Within rev-vdW-DF2, the band of the symmetric C-H stretch of CH3 bonded to Si (3 modes per cell) at the reacting site before the step O-SiMe3* + Si2Cl6 → O-Si(SiCl3)Cl2* + SiMe3Cl (earlier: SiMe3(NMe2) binds at O-H and loses NMe2 as HNMe2; SiCl3 = trichlorosilyl) on alpha-cristobalite SiO2 (101) surface carrying 4.9 × 10¹⁴ single silanols/cm² (supercell cross-section 1.6 nm²) (remark: such values missed their lab check in r2SCAN+rVV10) is found to have a harmonic wavenumber (intensity-weighted mean) of 2931 cm-1.